HSE06@PBE predicts that In2GaAlS6 (P-6m2) (at 3 GPa) has a calculated lowest direct bandgap of 1.510 eV.